Simulation summary

* CdZnTe2 (P3m1), (11-20) surface, 8.8 Å film: r2SCAN mean nearest-neighbour distance 2.656 Å, film thickness (nucleus to nucleus) 7.445 Å, shortest nearest-neighbor distance 2.577 Å
* titanium monosilicide, (010) film, about 7 Å thick, with C for the outermost Si: PBE mean nearest-neighbour distance 2.023 Å, geometric thickness (center to center of the outermost atoms) 4.964 Å, nearest-neighbour distance from a substitution site to the rest of the slab 1.918 Å
* lead(II) oxide (#31), sheet, 4 layers: PBE+D3(BJ) mean nearest-neighbour distance 2.246 Å, geometric thickness (center to center of the outermost atoms) 20.72 Å, average interlayer distance d 5.984 Å
* beta-iron tetraphosphide, (001) facet, 19.2 Å film: PBEsol (remark: doubtful) mean nearest-neighbour distance 2.181 Å, film thickness (nucleus to nucleus) 17.36 Å, shortest nearest-neighbor distance 2.076 Å
* AlN (Fm-3m), (001) surface, 8.1 Å film: PBEsol mean nearest-neighbour distance 2.010 Å, film thickness (nucleus to nucleus) 6.154 Å, shortest nearest-neighbor distance 1.998 Å
* ordered Zr$_{0.5}$Ti$_{0.5}$C (#166), (11-20) facet, 6.4 Å film: PBE mean nearest-neighbour distance 2.066 Å, film thickness (nucleus to nucleus) 4.769 Å, shortest nearest-neighbor distance 2.020 Å
* PtAu (#123), (101) facet, 6.4 Å film: PBEsol mean nearest-neighbour distance 2.691 Å, film thickness (nucleus to nucleus) 5.407 Å, shortest nearest-neighbor distance 2.555 Å
* Hg$_{2}$AsI (#160), (11-20) facet, 6.8 Å film: PBEsol mean nearest-neighbour distance 2.585 Å, film thickness (nucleus to nucleus) 5.069 Å, shortest nearest-neighbor distance 2.497 Å